Computed values

Si(111), with one OH on each top Si atom, recoil ejection of Si(OH) from the surface, kick along the outward normal to the group Si(OH) as a whole, which has 3 Si-Si bonds to the surface and whose Si lies 2.15 Å below the highest atom, 1.15 nm² cell at 0 K, one trajectory after a recoil of 7.871 eV
functional: r²SCAN molecular dynamics
z(113.8 fs) − z(0) for Si(OH): 3.51 Å